{"compound": "K on top of SiGe(001)", "method": "r2SCAN", "interface energy E_int [J/m²]": -0.0815}
{"compound": "ErSi on top of SiGe(001)", "method": "r2SCAN", "interface energy E_int [J/m²]": 0.945}
{"compound": "Ti on top of AlP(001)", "method": "r2SCAN", "interface energy E_int [J/m²]": -0.716}
{"compound": "interphase boundary between Cu and Os", "method": "r2SCAN", "interfacial energy γ [J/m²]": 1.27, "ideal work of separation [J/m²]": 3.51}